With PBE+D3(BJ), we obtain for copper peroxide in Cmcm a mean density of states in a window of roughly ±0.2 eV centred on EF of 0.969 states/eV per atom.